DFT results

With PBE, we obtain for a (111)-oriented surface of W (wolfram) (6.4 Å thick) a near-Fermi-level density of states (DOS, window half-width ≈ 0.2 eV) of 0.928 states/eV per atom.

Calculations on B20 nickel monosilicide with PBEsol yield a near-Fermi-level density of states (DOS, window half-width ≈ 0.2 eV) of 0.333 states/eV per atom.